Computed values

| Crystal | Functional | Remark | Electrical resistivity at 300 K from the Kubo-Greenwood formula [uOhm cm] |
|---|---|---|---|
| NiTaBP metallic glass (atomic ratio Ni:Ta:B:P = 44:31:18:7) | DFT-r2SCAN | a learned potential made the glass | 191 |
| amorphous W78Al22 | DFT-r2SCAN | a learned potential made the glass; some cells are partly ordered | 172 |
| Ni52B40P8 glass | DFT-r2SCAN | a learned potential made the glass | 191 |
| a-Zr4N | DFT-r2SCAN | a learned potential made the glass | 197 |
| amorphous W40Ni25P25B10 | DFT-r2SCAN | a learned potential made the glass | 209 |
| NiWSi metallic glass (atomic ratio Ni:W:Si = 68:5:27) | DFT-r2SCAN | a learned potential made the glass; some cells are partly ordered | 140 |
| ZrSiB metallic glass (atomic ratio Zr:Si:B = 74:9:17) | DFT-r2SCAN | a learned potential made the glass | 189 |
| LaTi metallic glass | DFT-r2SCAN | a learned potential made the glass; the alloy has partly unmixed | 157 |
| amorphous Mg70Ag15Cu15 | DFT-r2SCAN | a learned potential made the glass | 70.1 |
| amorphous W71Al29 | DFT-r2SCAN | a learned potential made the glass; some cells are partly ordered | 176 |
| MoGe metallic glass (atomic ratio Mo:Ge = 79:21) | DFT-r2SCAN | a learned potential made the glass; some cells are partly ordered | 144 |
| Cu3Y metallic glass | DFT-r2SCAN | a learned potential made the glass | 115 |
| W7C3 metallic glass | DFT-r2SCAN | a learned potential made the glass | 158 |
| MgZnAu metallic glass (atomic ratio Mg:Zn:Au = 70:27:3) | DFT-r2SCAN | a learned potential made the glass | 46.3 |
| MoTiY metallic glass (atomic ratio Mo:Ti:Y = 72:16:12) | DFT-r2SCAN | a learned potential made the glass; some cells are partly ordered | 129 |
| a-ZrN (atomic ratio Zr:N = 63:37) | DFT-r2SCAN | a learned potential made the glass; some cells are partly ordered | 267 |
| a-MoWTiB (atomic ratio Mo:W:Ti:B = 31:19:10:40) | DFT-r2SCAN | a learned potential made the glass | 178 |
| NiZrSi metallic glass (atomic ratio Ni:Zr:Si = 58:35:7) | DFT-r2SCAN | a learned potential made the glass | 175 |
| amorphous W68Ta21Si11 | DFT-r2SCAN | a learned potential made the glass | 159 |
| ZrLaTaCu metallic glass (atomic ratio Zr:La:Ta:Cu = 51:20:19:10) | DFT-r2SCAN | a learned potential made the glass; the alloy has partly unmixed | 146 |
| amorphous Cu57Ta37Zr6 | DFT-r2SCAN | a learned potential made the glass; the alloy has partly unmixed | 152 |
| WAlHfSi metallic glass (atomic ratio W:Al:Hf:Si = 45:25:15:15) | DFT-r2SCAN | a learned potential made the glass; some cells are partly ordered | 203 |
| a-CuN (atomic ratio Cu:N = 68:32) | DFT-r2SCAN | a learned potential made the glass | 424 |
| MoNbTi metallic glass (atomic ratio Mo:Nb:Ti = 59:25:16) | DFT-r2SCAN | a learned potential made the glass; some cells are partly ordered | 112 |
| amorphous Zr68P18Cu14 | DFT-r2SCAN | a learned potential made the glass | 179 |
| WSi metallic glass (atomic ratio W:Si = 68:32) | DFT-r2SCAN | a learned potential made the glass | 169 |
| NiSiP metallic glass (atomic ratio Ni:Si:P = 66:27:7) | DFT-r2SCAN | a learned potential made the glass; some cells are partly ordered | 158 |
| TaTiSi metallic glass (atomic ratio Ta:Ti:Si = 40:36:24) | DFT-r2SCAN | a learned potential made the glass | 202 |
| ZrTiB metallic glass (atomic ratio Zr:Ti:B = 77:16:7) | DFT-r2SCAN | a learned potential made the glass; some cells are partly ordered | 157 |
| MoTiAlNb metallic glass (atomic ratio Mo:Ti:Al:Nb = 58:16:14:12) | DFT-r2SCAN | a learned potential made the glass; some cells are partly ordered | 134 |
| amorphous W60Zr26Ta14 | DFT-r2SCAN | a learned potential made the glass | 151 |
| amorphous W68Ti17Al15 | DFT-r2SCAN | a learned potential made the glass; some cells are partly ordered | 162 |